Computed values

With LAK with a full core hole on r2SCAN geometries, we obtain for an O atom (neighbours Ga at 1.88 Å (which has 4 O), Ga at 1.95 Å (4 O), Ga at 2.02 Å (4 O); 1.68 Å from the defect) at an O vacancy (charge +2; the missing O was bonded to 1 In and 2 Ga; nearest metals Ga at 1.9 Å, Ga at 2.0 Å, In at 2.4 Å, Ga at 3.3 Å and Ga at 3.5 Å) in a-InGaZnO₄ (low density, 4.75 g/cc) (1 eV broadening, energy scale calibrated to ZnO's measured peak) (remark: not checked against measurements; a learned potential made the glass) a peak absorption cross section at the oxygen K edge (1st peak out of 2) of 1.29 Mb and an O K-edge absorption cross section at the 2nd of 2 peaks of 0.56 Mb.